Relaxed structures from a DFT study of cyclo[CCCHCHCH] adsorbed on Si-terminated PtSi(011) (axes b < a < c) precovered with 12.7 Pt per nm²

They can include metastable forms and reference structures, such as a clean host or a free molecule. Learned potentials proposed many of the starting structures, and made any amorphous part.

A slab (C5H3Pt68Si48), relaxed in rev-vdW-DF2 with the first 48 atoms held:
124
Lattice="13.2958 0 0 -5.9615 11.8844 0 0 0 27.5" pbc="T T F"
Si 6.135 1.099 6
Si 12.101 1.52 6
Si 1.321 4.07 6
Si 7.286 4.491 6
Si -3.494 7.041 6
Si 2.472 7.462 6
Si 4.988 10.012 6
Si -2.342 10.433 6
Pt 3.877 0.831 6.859
Pt 8.06 2.352 6.859
Pt -0.938 3.802 6.859
Pt 3.245 5.323 6.859
Pt 7.544 6.773 6.859
Pt -1.569 8.294 6.859
Pt 2.729 9.744 6.859
Pt 6.912 11.265 6.859
Pt 10.164 0.376 7.21
Pt 1.167 1.826 7.21
Pt 5.35 3.347 7.21
Pt 9.648 4.797 7.21
Pt 0.535 6.318 7.21
Pt 4.834 7.768 7.21
Pt -4.279 9.289 7.21
Pt 0.019 10.739 7.21
Si 7.906 0.108 8.069
Si 10.422 2.658 8.069
Si 3.091 3.079 8.069
Si 5.607 5.629 8.069
Si -1.723 6.051 8.069
Si 0.793 8.601 8.069
Si 6.758 9.022 8.069
Si -4.021 11.572 8.069
Si 4.608 0.151 9.099
Si 7.124 2.701 9.099
Si -0.206 3.122 9.099
Si 2.31 5.672 9.099
Si 8.275 6.093 9.099
Si -2.505 8.643 9.099
Si 3.461 9.065 9.099
Si 5.977 11.615 9.099
Pt 0.567 0.984 9.958
Pt 4.866 2.433 9.958
Pt 9.049 3.955 9.958
Pt 0.051 5.405 9.958
Pt 4.234 6.926 9.958
Pt 8.533 8.376 9.958
Pt -0.58 9.897 9.958
Pt 3.719 11.347 9.958
Pt 6.962 0.454 10.225
Pt 5.813 9.416 10.237
Pt 11.164 1.977 10.25
Pt 2.15 3.444 10.259
Pt 6.349 4.954 10.254
Pt -2.665 6.38 10.274
Pt 1.539 7.904 10.266
Pt -3.288 10.877 10.265
Si 2.898 1.286 11.132
Si 6.558 7.271 11.054
Si -0.75 7.625 11.15
Si 1.781 10.186 11.144
Si 8.892 1.688 11.157
Si -1.904 4.228 11.229
Si 4.053 4.691 11.194
Si 7.734 10.614 11.213
Si 5.613 1.661 12.245
Si -1.561 10.131 12.241
Si 4.465 10.558 12.237
Si -0.377 1.322 12.309
Si 8.08 4.165 12.321
Si 0.779 4.615 12.275
Si 3.179 7.276 12.312
Si 9.212 7.512 12.385
Pt 5.22 8.377 12.789
Pt 0.408 11.34 12.81
Pt 10.559 0.906 12.881
Pt 1.65 2.441 12.889
Pt 5.602 3.931 12.876
Pt 0.816 6.892 12.913
Pt -3.924 9.854 12.891
Pt 10.088 5.308 12.966
Pt 7.17 6.31 13.07
Pt 3.713 0.446 13.178
Pt 7.902 2.001 13.262
Pt -1.065 3.419 13.323
Pt 3.029 5.096 13.299
Pt -1.729 8.006 13.29
Pt 2.572 9.494 13.251
Pt 6.819 11.082 13.344
Pt 0.242 9.563 14.737
Pt 3.704 7.386 14.836
Pt 8.722 7.612 14.908
Si 4.598 3.606 15.017
Pt 8.06 4.556 14.975
Si -0.11 6.488 15.026
Si 8.227 9.95 15.123
Si 10.176 0.289 15.16
Si 2.674 1.275 15.209
Pt 0.266 1.697 15.171
Si 10.596 4.073 15.201
Pt 1.827 11.796 15.264
Pt 6.213 8.679 15.357
Pt -2.646 9.553 15.437
Pt 6.403 2.289 15.539
Pt 4.947 0.045 15.576
Pt 2.327 3.583 15.572
Pt -2.346 6.379 15.598
Si 6.647 6.374 15.561
Pt 9.202 2.283 15.758
Pt -0.368 4.311 15.826
Pt 3.884 9.925 15.807
Si 1.958 8.598 16.025
Pt 6.215 11.384 16.039
Pt 4.67 5.442 16.341
Pt 1.798 6.166 16.328
Pt -4.435 11.651 16.616
Pt -0.202 8.027 16.89
C -1.789 10.816 17.051
C -1.585 9.428 17.431
C -2.754 11.413 18.005
H 3.329 0.571 18.328
C -2.412 9.201 18.605
C -3.039 10.372 18.976
H -2.511 8.238 19.105
H -3.672 10.51 19.852

A slab (C5H3Pt68Si48), relaxed in rev-vdW-DF2 with the first 48 atoms held:
124
Lattice="13.2958 0 0 -5.9615 11.8844 0 0 0 27.5" pbc="T T F"
Si 6.135 1.099 6
Si 12.101 1.52 6
Si 1.321 4.07 6
Si 7.286 4.491 6
Si -3.494 7.041 6
Si 2.472 7.462 6
Si 4.988 10.012 6
Si -2.342 10.433 6
Pt 3.877 0.831 6.859
Pt 8.06 2.352 6.859
Pt -0.938 3.802 6.859
Pt 3.245 5.323 6.859
Pt 7.544 6.773 6.859
Pt -1.569 8.294 6.859
Pt 2.729 9.744 6.859
Pt 6.912 11.265 6.859
Pt 10.164 0.376 7.21
Pt 1.167 1.826 7.21
Pt 5.35 3.347 7.21
Pt 9.648 4.797 7.21
Pt 0.535 6.318 7.21
Pt 4.834 7.768 7.21
Pt -4.279 9.289 7.21
Pt 0.019 10.739 7.21
Si 7.906 0.108 8.069
Si 10.422 2.658 8.069
Si 3.091 3.079 8.069
Si 5.607 5.629 8.069
Si -1.723 6.051 8.069
Si 0.793 8.601 8.069
Si 6.758 9.022 8.069
Si -4.021 11.572 8.069
Si 4.608 0.151 9.099
Si 7.124 2.701 9.099
Si -0.206 3.122 9.099
Si 2.31 5.672 9.099
Si 8.275 6.093 9.099
Si -2.505 8.643 9.099
Si 3.461 9.065 9.099
Si 5.977 11.615 9.099
Pt 0.567 0.984 9.958
Pt 4.866 2.433 9.958
Pt 9.049 3.955 9.958
Pt 0.051 5.405 9.958
Pt 4.234 6.926 9.958
Pt 8.533 8.376 9.958
Pt -0.58 9.897 9.958
Pt 3.719 11.347 9.958
Pt 6.973 0.481 10.222
Pt 11.154 1.958 10.239
Pt -2.659 6.415 10.237
Pt 1.542 7.914 10.227
Pt 2.167 3.457 10.251
Pt 6.332 4.938 10.266
Pt 5.827 9.38 10.25
Pt -3.297 10.881 10.255
Si 2.912 1.282 11.128
Si -1.891 4.247 11.106
Si 1.776 10.199 11.132
Si 8.868 1.702 11.214
Si 4.054 4.692 11.24
Si 6.59 7.209 11.16
Si -0.744 7.652 11.163
Si 7.712 10.615 11.221
Si 9.292 7.58 12.23
Si -0.462 1.206 12.325
Si 5.491 1.66 12.289
Si 8.013 4.218 12.25
Si 0.785 4.611 12.251
Si -1.602 10.161 12.337
Si 4.373 10.555 12.315
Si 3.278 7.214 12.382
Pt 1.543 2.407 12.792
Pt 10.054 5.357 12.797
Pt 0.867 6.885 12.833
Pt 0.409 11.385 12.755
Pt 10.435 0.962 12.902
Pt 5.635 3.926 12.923
Pt 5.304 8.377 12.857
Pt -4.031 9.846 12.905
Pt 3.557 0.415 13.226
Pt -1.153 3.402 13.171
Pt 7.404 6.414 13.248
Pt 2.437 9.348 13.232
Pt -1.765 7.973 13.271
Pt 6.646 10.949 13.34
Pt 7.823 2.115 13.361
Pt 3.072 5.073 13.384
Pt -1.129 10.366 14.837
Pt 0.008 1.494 14.874
Pt 8.608 4.449 14.887
Si 8.109 9.309 14.946
Si 9.261 0.786 15.012
Si 0.082 6.389 14.991
Pt 3.683 7.571 15.004
Si 4.612 3.544 15.058
Si 10.883 3.772 15.207
Si 6.016 7.1 15.156
Pt 7.034 0.126 15.398
Si 2.253 0.678 15.438
Si 1.159 9.612 15.372
Pt 2.347 3.075 15.451
Pt -2.255 6.158 15.468
Pt 4.531 1.186 15.597
Pt -0.148 4.144 15.64
Pt 3.37 10.357 15.578
Pt -3.065 8.78 15.658
Pt 5.85 9.414 15.652
Pt 6.715 2.749 15.869
Pt 2.062 5.725 16.012
Pt 8.298 6.958 15.955
Pt 11.281 0.352 16.121
Pt -0.394 8.203 16.295
Pt -5.365 11.182 16.27
Pt 4.855 5.473 16.359
Pt 9.63 2.475 16.647
C 7.899 5.082 16.829
C 6.54 4.577 17.097
C 8.797 4.362 17.787
C 6.663 3.485 18.041
H 9.771 4.753 18.091
C 8.03 3.421 18.507
H 5.83 3.001 18.55
H 8.372 2.832 19.358

A slab (C5H3Pt68Si48), relaxed in rev-vdW-DF2 with the first 48 atoms held:
124
Lattice="13.2958 0 0 -5.9615 11.8844 0 0 0 27.5" pbc="T T F"
Si 6.135 1.099 6
Si 12.101 1.52 6
Si 1.321 4.07 6
Si 7.286 4.491 6
Si -3.494 7.041 6
Si 2.472 7.462 6
Si 4.988 10.012 6
Si -2.342 10.433 6
Pt 3.877 0.831 6.859
Pt 8.06 2.352 6.859
Pt -0.938 3.802 6.859
Pt 3.245 5.323 6.859
Pt 7.544 6.773 6.859
Pt -1.569 8.294 6.859
Pt 2.729 9.744 6.859
Pt 6.912 11.265 6.859
Pt 10.164 0.376 7.21
Pt 1.167 1.826 7.21
Pt 5.35 3.347 7.21
Pt 9.648 4.797 7.21
Pt 0.535 6.318 7.21
Pt 4.834 7.768 7.21
Pt -4.279 9.289 7.21
Pt 0.019 10.739 7.21
Si 7.906 0.108 8.069
Si 10.422 2.658 8.069
Si 3.091 3.079 8.069
Si 5.607 5.629 8.069
Si -1.723 6.051 8.069
Si 0.793 8.601 8.069
Si 6.758 9.022 8.069
Si -4.021 11.572 8.069
Si 4.608 0.151 9.099
Si 7.124 2.701 9.099
Si -0.206 3.122 9.099
Si 2.31 5.672 9.099
Si 8.275 6.093 9.099
Si -2.505 8.643 9.099
Si 3.461 9.065 9.099
Si 5.977 11.615 9.099
Pt 0.567 0.984 9.958
Pt 4.866 2.433 9.958
Pt 9.049 3.955 9.958
Pt 0.051 5.405 9.958
Pt 4.234 6.926 9.958
Pt 8.533 8.376 9.958
Pt -0.58 9.897 9.958
Pt 3.719 11.347 9.958
Pt 2.159 3.452 10.222
Pt 6.34 4.929 10.239
Pt 5.823 9.386 10.237
Pt -3.273 10.886 10.227
Pt 6.974 0.467 10.251
Pt 11.146 1.968 10.254
Pt -2.647 6.428 10.252
Pt 1.518 7.909 10.266
Si 2.923 1.286 11.133
Si -1.903 4.254 11.129
Si 6.591 7.218 11.106
Si 8.86 1.702 11.221
Si 4.054 4.673 11.214
Si -0.761 7.663 11.24
Si 1.775 10.18 11.16
Si 7.737 10.624 11.163
Si 3.198 7.189 12.25
Si 4.476 10.551 12.23
Si -0.454 1.248 12.336
Si 5.52 1.643 12.316
Si 8.02 4.178 12.325
Si 0.675 4.63 12.288
Si 9.268 7.582 12.251
Si -1.536 10.185 12.382
Pt 1.557 2.472 12.756
Pt 10.024 5.379 12.793
Pt 5.239 8.329 12.796
Pt -3.947 9.857 12.833
Pt 10.413 0.933 12.905
Pt 5.621 3.935 12.904
Pt 0.821 6.897 12.922
Pt 0.489 11.348 12.858
Pt 3.585 0.435 13.232
Pt -1.258 3.386 13.227
Pt 7.329 6.373 13.172
Pt 2.587 9.385 13.247
Pt 7.794 2.036 13.341
Pt 6.716 10.944 13.271
Pt 3.008 5.086 13.36
Pt -1.742 8.045 13.386
Pt 0.017 1.452 14.836
Si 9.256 0.402 14.948
Pt 8.49 4.468 14.876
Pt 3.794 7.422 14.885
Si 4.444 3.761 15.013
Si 8.561 9.361 14.99
Pt -1.131 10.546 15.007
Si -0.199 6.515 15.058
Si 6.068 6.743 15.208
Si 1.202 10.074 15.156
Si 2.307 0.697 15.372
Pt 2.218 3.095 15.399
Si 10.734 3.652 15.439
Pt -2.465 6.049 15.451
Pt 6.224 9.128 15.468
Pt 4.517 1.446 15.578
Pt -0.284 4.157 15.598
Pt 8.334 7.117 15.641
Pt 6.998 0.503 15.654
Pt 5.416 11.752 15.659
Pt 1.904 5.718 15.87
Pt -2.753 8.698 16.01
Pt 3.483 9.931 15.955
Pt 6.465 3.327 16.12
Pt 9.078 2.273 16.274
Pt -5.209 11.174 16.297
Pt 0.041 8.446 16.357
Pt 4.814 5.449 16.649
C 3.084 8.055 16.824
C 1.725 7.548 17.093
C 3.983 7.338 17.784
C 1.85 6.459 18.041
H 4.954 7.735 18.088
C 3.217 6.398 18.507
H 1.018 5.975 18.551
H 3.562 5.812 19.357

A slab (C5H3Pt68Si48), relaxed in rev-vdW-DF2 with the first 48 atoms held:
124
Lattice="13.2958 0 0 -5.9615 11.8844 0 0 0 27.5" pbc="T T F"
Si 6.135 1.099 6
Si 12.101 1.52 6
Si 1.321 4.07 6
Si 7.286 4.491 6
Si -3.494 7.041 6
Si 2.472 7.462 6
Si 4.988 10.012 6
Si -2.342 10.433 6
Pt 3.877 0.831 6.859
Pt 8.06 2.352 6.859
Pt -0.938 3.802 6.859
Pt 3.245 5.323 6.859
Pt 7.544 6.773 6.859
Pt -1.569 8.294 6.859
Pt 2.729 9.744 6.859
Pt 6.912 11.265 6.859
Pt 10.164 0.376 7.21
Pt 1.167 1.826 7.21
Pt 5.35 3.347 7.21
Pt 9.648 4.797 7.21
Pt 0.535 6.318 7.21
Pt 4.834 7.768 7.21
Pt -4.279 9.289 7.21
Pt 0.019 10.739 7.21
Si 7.906 0.108 8.069
Si 10.422 2.658 8.069
Si 3.091 3.079 8.069
Si 5.607 5.629 8.069
Si -1.723 6.051 8.069
Si 0.793 8.601 8.069
Si 6.758 9.022 8.069
Si -4.021 11.572 8.069
Si 4.608 0.151 9.099
Si 7.124 2.701 9.099
Si -0.206 3.122 9.099
Si 2.31 5.672 9.099
Si 8.275 6.093 9.099
Si -2.505 8.643 9.099
Si 3.461 9.065 9.099
Si 5.977 11.615 9.099
Pt 0.567 0.984 9.958
Pt 4.866 2.433 9.958
Pt 9.049 3.955 9.958
Pt 0.051 5.405 9.958
Pt 4.234 6.926 9.958
Pt 8.533 8.376 9.958
Pt -0.58 9.897 9.958
Pt 3.719 11.347 9.958
Pt 6.973 0.472 10.239
Pt 6.342 4.939 10.241
Pt 1.538 7.911 10.222
Pt 5.826 9.379 10.244
Pt -3.309 10.869 10.247
Pt 11.157 1.98 10.259
Pt 2.166 3.453 10.253
Pt -2.654 6.401 10.251
Si 2.904 1.279 11.107
Si 6.553 7.217 11.123
Si 1.768 10.192 11.133
Si 8.865 1.722 11.205
Si -1.922 4.252 11.16
Si 4.094 4.663 11.228
Si -0.721 7.641 11.166
Si 7.719 10.624 11.221
Si 0.823 4.599 12.206
Si 9.297 7.642 12.193
Si -0.427 1.264 12.34
Si 5.573 1.679 12.261
Si -1.564 10.183 12.316
Si 4.402 10.592 12.252
Si 8.131 4.247 12.409
Si 3.361 7.133 12.396
Pt 1.592 2.439 12.827
Pt 0.937 6.879 12.836
Pt 0.452 11.37 12.807
Pt 10.465 1.008 12.889
Pt 5.734 3.955 12.913
Pt 10.135 5.487 12.912
Pt 5.299 8.428 12.868
Pt -3.978 9.926 12.938
Pt 3.649 0.471 13.172
Pt 7.401 6.536 13.182
Pt 2.497 9.306 13.188
Pt 7.843 2.038 13.345
Pt -1.166 3.489 13.271
Pt -1.783 7.963 13.271
Pt 6.625 10.971 13.31
Pt 3.127 4.977 13.396
Si -0.699 5.827 14.332
Si 7.884 8.615 14.508
Si 9.297 0.379 14.844
Pt -1.225 10.352 14.824
Pt 0.037 1.419 14.902
Pt 8.679 4.265 14.937
Pt 3.668 7.426 14.932
Si 4.733 3.431 15.027
Si 1.033 9.53 15.229
Si 2.288 0.661 15.269
Pt 7.059 0.029 15.531
Pt 2.387 3.082 15.493
Si 10.827 3.416 15.468
Pt 1.491 5.965 15.544
Pt -3.284 8.674 15.532
Pt 4.564 1.128 15.639
Pt -5.154 10.782 15.639
Pt 5.87 9.097 15.659
Pt 3.301 10.05 15.665
Pt -0.57 7.928 15.832
Pt 6.759 2.722 15.922
Pt -0.235 3.917 15.895
Pt -2.515 5.876 15.904
Pt 8.033 6.69 15.909
Pt 5.408 11.823 15.87
Si 5.737 6.769 16.113
Pt 4.071 5.198 16.346
Pt 9.399 1.965 16.479
C 0.242 5.504 17.174
C -0.931 6.425 17.224
C 0.65 5.303 18.526
C -1.165 6.723 18.601
H 1.493 4.69 18.84
H -1.956 7.369 18.979
C -0.21 6.034 19.368
H -0.138 6.07 20.455

A slab (Pt68Si48), relaxed in rev-vdW-DF2 with the first 48 atoms held:
116
Lattice="13.2958 0 0 -5.9615 11.8844 0 0 0 27.5" pbc="T T F"
Si 6.135 1.099 6
Si 12.101 1.52 6
Si 1.321 4.07 6
Si 7.286 4.491 6
Si -3.494 7.041 6
Si 2.472 7.462 6
Si 4.988 10.012 6
Si -2.342 10.433 6
Pt 3.877 0.831 6.859
Pt 8.06 2.352 6.859
Pt -0.938 3.802 6.859
Pt 3.245 5.323 6.859
Pt 7.544 6.773 6.859
Pt -1.569 8.294 6.859
Pt 2.729 9.744 6.859
Pt 6.912 11.265 6.859
Pt 10.164 0.376 7.21
Pt 1.167 1.826 7.21
Pt 5.35 3.347 7.21
Pt 9.648 4.797 7.21
Pt 0.535 6.318 7.21
Pt 4.834 7.768 7.21
Pt -4.279 9.289 7.21
Pt 0.019 10.739 7.21
Si 7.906 0.108 8.069
Si 10.422 2.658 8.069
Si 3.091 3.079 8.069
Si 5.607 5.629 8.069
Si -1.723 6.051 8.069
Si 0.793 8.601 8.069
Si 6.758 9.022 8.069
Si -4.021 11.572 8.069
Si 4.608 0.151 9.099
Si 7.124 2.701 9.099
Si -0.206 3.122 9.099
Si 2.31 5.672 9.099
Si 8.275 6.093 9.099
Si -2.505 8.643 9.099
Si 3.461 9.065 9.099
Si 5.977 11.615 9.099
Pt 0.567 0.984 9.958
Pt 4.866 2.433 9.958
Pt 9.049 3.955 9.958
Pt 0.051 5.405 9.958
Pt 4.234 6.926 9.958
Pt 8.533 8.376 9.958
Pt -0.58 9.897 9.958
Pt 3.719 11.347 9.958
Pt 6.963 0.457 10.222
Pt 5.812 9.409 10.236
Pt -3.289 10.869 10.243
Pt 11.161 1.972 10.267
Pt 2.147 3.443 10.262
Pt 6.348 4.952 10.252
Pt -2.663 6.377 10.267
Pt 1.528 7.911 10.286
Si 2.882 1.283 11.112
Si 6.567 7.267 11.077
Si 8.909 1.676 11.165
Si -1.899 4.224 11.238
Si 4.061 4.689 11.185
Si -0.76 7.623 11.168
Si 1.768 10.194 11.156
Si 7.753 10.588 11.198
Si 5.62 1.701 12.218
Si -1.562 10.157 12.243
Si 4.413 10.568 12.248
Si -0.371 1.289 12.309
Si 8.086 4.199 12.306
Si 0.802 4.611 12.272
Si 3.164 7.294 12.301
Si 9.242 7.542 12.42
Pt 5.202 8.387 12.789
Pt 0.406 11.367 12.809
Pt 1.644 2.428 12.922
Pt 5.616 3.967 12.891
Pt 0.818 6.883 12.939
Pt -3.933 9.887 12.904
Pt 10.582 0.904 12.96
Pt 10.114 5.319 12.969
Pt 3.749 0.507 13.127
Pt 7.218 6.342 13.101
Pt 7.866 2.015 13.23
Pt -1.027 3.4 13.32
Pt 3.043 5.1 13.273
Pt -1.717 8.047 13.287
Pt 2.508 9.528 13.291
Pt 6.79 11.028 13.304
Pt 3.607 7.406 14.808
Pt 0.132 9.738 14.841
Pt 8.072 4.476 14.951
Pt 8.774 7.537 15.023
Si 2.758 1.42 15.141
Si 4.714 3.591 15.07
Si 0.018 6.33 15.059
Si 8.222 9.829 15.062
Si 10.625 4.072 15.172
Pt 1.945 11.756 15.189
Si 10.395 0.2 15.265
Pt 0.4 1.663 15.303
Pt 6.211 8.564 15.329
Pt 4.68 0.079 15.637
Pt 6.462 2.183 15.563
Pt 9.301 2.199 15.589
Pt 2.413 3.689 15.602
Si 6.704 6.288 15.601
Pt -2.259 6.355 15.609
Pt -2.43 9.307 15.669
Pt -0.354 4.206 15.868
Pt 3.959 9.886 15.87
Si 1.909 8.705 16.01
Pt 6.479 11.285 16.084
Pt 4.655 5.495 16.314
Pt -3.985 11.431 16.291
Pt 1.862 6.214 16.485
Pt -0.273 7.947 16.72
